{"formula": "m-HfO₂", "case": "selenium dopant on an oxygen site (SeO), O site with CN = 3, charge 0, relaxed off-site Se, defect conc. 1E20/cm³, directional avg.", "xc": "HSE06 (partly with r2SCAN force constants) + T-matrix and Boltzmann transport", "remark": "the same calculation in r2SCAN missed its lab check; the host's anharmonic force constants fit less well than usual", "κL (300 K, defect mass perturbation only) [W/(m K)]": 12.5, "LTC at room temperature with the defect modelled solely by changes in interatomic force constants [W/(m K)]": 10.5}
{"formula": "a single Mo adatom on Al(111) under 3% of biaxial tension", "xc": "PBEsol", "remark": "the same calculation in r2SCAN+rVV10 missed its lab check on metal adatoms; functionals disagree on its spin", "adsorption energy referenced to the isolated gas-phase atom (negative if bound) [eV]": -4.229}
{"formula": "BN", "sg": "F-43m", "case": "Mg on B's site next to interstitial H, charge -1, spin 1/2, about C3v symmetry, nucleus: N with 4 B at 1.54 to 1.61 Å, 1.83 Å from the atom with the most spin, mean of 3 alike", "xc": "r2SCAN on HSE06 geometries", "remark": "this charge is never the stable one", "e²Qq/h (¹⁴N) [MHz]": 0.23, "Voronoi spin population of the atom [electrons]": 0.054}
{"formula": "bixbyite Dy₂O₃", "case": "bromine dopant on an oxygen site (BrO)", "xc": "DD-RSH-CAM", "remark": "a lower state may be missing; the host's gap may be too wide; this method missed its lab check; 4f levels left out", "ε(+/0) − Ev [eV]": 5.67, "Ec − ε(+/0) [eV]": 1.06, "ε(0/-) − Ev [eV]": 6.39, "Ec − ε(0/-) [eV]": 0.34}
{"formula": "amorphous 3:2:1 indium-gallium-zinc oxide", "case": "Ga atom (with a share of the trapped electrons; neighbours O at 1.86, 1.88 and 1.95 Å; nearest metal Ga at 2.60 Å; 1.54 Å from the defect) at an O vacancy (charge 0; the missing O was bonded to 1 In and 2 Ga; nearest metals Ga at 1.5 Å, Ga at 1.7 Å, In at 2.7 Å, Ga at 3.3 Å and Zn at 3.6 Å)", "xc": "HSE06 ΔSCF on r2SCAN geometries", "remark": "not checked against measurements; a learned potential made the glass", "Ga 2p XPS binding energy shift vs. the mean over Ga atoms in the defect-free film [eV]": -0.72}
{"formula": "O/D0_23-ZrAl₃(110) (Al-terminated), with O as atoms", "case": "slab area 1.47 × 10⁻¹⁴ cm² per cell", "xc": "RPBE//rev-vdW-DF2", "remark": "not checked against measurements; the surface itself rearranges; at best metastable in rev-vdW-DF2; lies above a mixture of thinner and denser layers in rev-vdW-DF2", "ΔEf per adsorbate at 10.2 nm^-2 vs. O₂(g), mean [eV]": -3.85, "ΔEf per adsorbate at 14.3 nm^-2 vs. O₂(g), mean [eV]": -3.88}
{"formula": "ion-pair production in the gas phase (e + Cr(CO)₅(N₂) → CO⁺ + Cr(CO)₄(N₂)⁻ + e)", "xc": "B2GP-PLYP-D3(BJ)//ωB97X-D3(BJ)", "remark": "not checked against measurements; spin-contaminated", "thermodynamic threshold energy at 0 K [eV]": 14.54}
{"formula": "second transition state in the aqueous cleavage of the Si-N bond of Si(NH2)F2-N(SiH3)2 (a cluster model of silicon nitride) by F⁻ with NH4⁺", "case": "3 further explicit waters, etchant at 1 mol/L, its parts already together, associative path; at this point: H transfer", "xc": "ωB97M-V/SMD//B3LYP-D4", "Si-N Wiberg bond order (bond to the leaving group)": 0.74, "partial charge on the central Si from IAO population analysis [e]": 1.94, "IAO charge on the leaving N [e]": -1.33}
{"formula": "beta-Ga₂O₃", "case": "silicon-indium pair (SiGa–InGa), charge +1, on the Ga site with 6 O at 1.94 to 2.07 Å and the Ga site with 4 O at 1.84 to 1.87 Å, atom: Si with 4 O at 1.64 to 1.66 Å, part of the defect", "xc": "PBEsol ΔSCF on r2SCAN geometries", "remark": "such values missed their lab check; the frozen core may make Si's shifts 10 to 20% too large", "Si 2p BE shift referenced to the silicon-on-gallium defect with charge +1 [eV]": -0.01}
{"formula": "amorphous Ga-Zn oxide (Ga:Zn = 1:2)", "case": "O atom (bonded to 1 Ga and 3 Zn; 3.20 Å from the defect) at interstitial H (charge -1; as a hydroxyl; nearest metals Zn at 2.4 Å, Zn at 2.4 Å, Zn at 2.7 Å, Zn at 2.9 Å and Ga at 3.3 Å)", "xc": "HSE06 on r2SCAN geometries", "remark": "such values missed their lab check; a learned potential made the glass; metals trap two of the electrons, and in HSE06 such forms are almost never as stable as charge +1; includes a lasting rearrangement of the glass", "NQCC C_Q for ¹⁷O [MHz]": 3.05}
{"formula": "amorphous 1:3:2 indium-gallium-zinc oxide", "case": "O atom (bonded to 2 Ga and 1 Zn at 1.83 to 2.00 Å), pristine, quenched model 8", "xc": "LAK on r2SCAN geometries", "remark": "such values missed their lab check; a learned potential made the glass", "NQCC C_Q for ¹⁷O [MHz]": -4.03}
{"formula": "the aqueous cleavage of the Zr-O bond of Zr(OSiH3)2(OH)-OSiH3 (a cluster model of a silicate of Zr) by HF", "case": "3 further explicit waters, etchant at 1 mol/L, a path on which the metal first binds the new group", "xc": "r2SCAN-D4/SMD//B3LYP-D4", "remark": "this method missed its lab check; includes the metal's uptake of water; the metal may hold too few waters; forms with a further bridge, which can be much lower, were left out", "ΔGRC relative to isolated reactants (T = 25 °C) [kJ/mol]": -49.0, "relative Gibbs energy of TS1 (Zr-F formation, 25 °C, separated reactants taken as zero) [kJ/mol]": -4.7, "Gibbs free energy at 25 °C of intermediate Int1 (after the metal binds a new ligand other than water, before bond cleavage) referenced to the infinitely separated reactants [kJ/mol]": -67.2, "ΔG(separated reactants → TS2) at 25 °C with 2 H transfers in TS2 [kJ/mol]": -43.4, "ΔG of the second intermediate vs. separated reactants (bond intact, new ligand other than H2O on the metal, 25 °C) [kJ/mol]": -43.2, "Gibbs free energy of TS3 (Zr-O bond cleavage) relative to the separated reactants at 25 °C [kJ/mol]": -15.4}
{"formula": "borophosphosilicate glass with three B and two P to 14 Si (modelled as Si28B6P4O75)", "case": "reaction Si-O + CH3OH → Si-OCH3 + H-O of one molecule with one Si-O bond, at one 1.66 Å bond picked for a low transition state, with the attacked Si bonded to 4 O, and the leaving O to 1 P and 1 Si at an angle of 123° to the bond", "xc": "PBE0-D3(BJ) on r2SCAN+rVV10 geometries", "remark": "barely checked against measurements; the glass is a bond-switching model; other bonds change too; probably about 0.2 eV too low, to judge by coupled cluster on molecules; a higher saddle may lie on the way", "E_act with respect to the molecule's most favorable state next to the bond [eV]": 0.65}
{"formula": "Al₃Sc", "sg": "Pm3̄m, #221", "case": "Nb randomly substituted for Sc, 48% of Sc sites, equivalent to 12.0 per 100 total lattice sites", "xc": "PBEsol", "DOS at EF [states/(eV atom)]": 0.45}
{"formula": "gas-phase ion-pair formation e⁻ + Ni(OH)(dmamp) → Ni(dmamp)⁺ + OH⁻ + e⁻", "case": "dmamp: 1-dimethylamino-2-methyl-2-propoxo", "xc": "PBE0-D3(BJ)//ωB97X-D3(BJ)", "remark": "not checked against measurements", "thermodynamic threshold energy at 0 K [eV]": 8.76}
{"formula": "product complex of the gas-phase ligand exchange BH(CH3)2 + BH3 → BH2CH3 + BH2CH3", "case": "singlet state", "xc": "ωB97X-D3(BJ)", "interatomic distance R(B-C) for the bond cleaved during the reaction [Å]": 2.95, "Mayer bond order of the reaction's scissile B–C bond": 0.00, "interatomic distance R(B-H) for the bond cleaved during the reaction [Å]": 1.32, "Mayer bond order of the reaction's scissile B–H bond": 0.47, "d(B–H) for the bond formed by the reaction [Å]": 1.32, "bond order (Mayer) of the B–H bond formed on going from reactants to products": 0.47}